Relaxed structures from a DFT study of the gas-phase protolysis Al(N(CH3)2)3 + PH3 → Al(N(CH3)2)2(PH2) + HN(CH3)2

They can include metastable forms and fragments. Learned potentials proposed many of the starting structures.

A free molecule (1 Al, 4 C, 14 H, 2 N and 1 P atoms, singlet), relaxed in ωB97X-D3(BJ):
22
pbc="F F F"
Al 0.619 -0.168 0.313
C -2.173 -0.863 0.265
H -2.558 -1.897 0.166
H -2.945 -0.278 0.804
H -2.082 -0.449 -0.75
N -0.896 -0.842 0.951
C -0.954 -1.496 2.245
H -1.269 -2.554 2.157
H -1.67 -0.995 2.926
H 0.031 -1.482 2.739
C 1.771 1.332 -1.821
H 2.63 0.704 -1.538
H 2.086 2.39 -1.728
H 1.561 1.145 -2.892
N 0.62 1.043 -0.988
C -0.52 1.875 -1.325
H -0.892 1.678 -2.35
H -1.352 1.707 -0.625
H -0.258 2.95 -1.274
P 2.581 -0.833 1.35
H 3.377 -0.751 0.178
H 2.295 -2.216 1.197

The products' complex (1 Al, 6 C, 21 H, 3 N and 1 P atoms, singlet), relaxed in ωB97X-D3(BJ):
32
pbc="F F F"
Al 0.421 -0.537 0.042
C -1.752 -1.894 -1.257
H -1.256 -1.431 -2.124
H -2.828 -1.625 -1.304
H -1.691 -2.995 -1.391
N -1.134 -1.458 -0.024
C -1.704 -2.112 1.13
H -1.171 -1.831 2.056
H -2.776 -1.857 1.277
H -1.648 -3.219 1.065
C -0.369 1.245 -2.048
H -0.393 0.976 -3.125
H -1.346 0.965 -1.623
H -0.287 2.352 -2.002
N 0.708 0.584 -1.344
C 1.999 0.901 -1.913
H 2.063 0.616 -2.983
H 2.227 1.987 -1.859
H 2.801 0.365 -1.382
C 1.24 1.575 1.863
H 2.119 0.955 2.084
H 1.432 2.142 0.942
H 1.068 2.274 2.698
N 0.071 0.705 1.639
C -1.169 1.481 1.453
H -1.382 2.116 2.329
H -1.048 2.12 0.568
H -2.002 0.79 1.271
P 2.221 -1.711 1.004
H 2.332 -2.675 -0.03
H -0.039 0.1 2.449
H 3.293 -0.907 0.536
